First-principles data

Q: What does PBEsol+DMFT give for the Fe-Pt-Ni compound FePt3Ni3 [R3m]?
A: The calculated band gap is 0.00 eV.

Task: estimate the HSE06+D3 result for a freestanding sheet of HfZrSe3Te [C2/m] (2-layer).
Answer: calculated band gap 0.55 eV

Q: What does HSE06 hybrid DFT give for a (101) film of NiCuIn4 (about 7 Å thick ({111} on the underlying cubic axes), with Au for the outermost In)?
A: The calculated band gap is 0.00 eV.

Q: What does HSE06 hybrid DFT give for SrHgO2 (strontium mercury oxide) [R-3m]?
A: The calculated band gap is 3.84 eV.

Q: What does HSE06 hybrid DFT give for a thin film exposing the (110) face of Ta-V-Mo compound Ta4VMo (≈9 Å thick, V → Ti substitution at the outermost V sites)?
A: The calculated band gap is 0.00 eV.

Task: estimate the optB88-vdW result for the (110) facet of V-Ir compound V3Ir [Fm-3m] (10.5-Å-thick slab).
Answer: calculated band gap 0.00 eV
Measurements on bulk V3Ir (A15, Pm-3n) find a band gap of 0 eV (a metal, no gap).

Task: estimate the r2SCAN+SOC result for the (110) facet of Ta-Ag compound Ta3Ag2 [I4/mmm] (9.5-Å-thick slab).
Answer: calculated band gap 0.00 eV

Task: estimate the r2SCAN meta-GGA result for the (100) facet of NiCu2Si (nickel copper silicide) [I-4m2] (5.4-Å-thick slab).
Answer: calculated band gap 0.00 eV